According to SCAN+rVV10, In3GaS4Te2 (space group P1) has a calculated electronic band gap of 1.61 eV. At the optB88-vdW level, Pb<sub>2</sub>CdS<sub>2</sub>Se (space group P-3m1, No. 164) shows a calculated electronic band gap of 0.69 eV. According to DD-r²SCANH+SOC, CaZn<sub>4</sub>Se<sub>4</sub>Te (space group Imm2, No. 44) (+3% shear strain between [100] and [010]) has a calculated electronic band gap of 2.24 eV. At the PBEsol level, Cs<sub>3</sub>AsS<sub>3</sub> (space group R3m, No. 160) shows a calculated electronic band gap of 2.11 eV.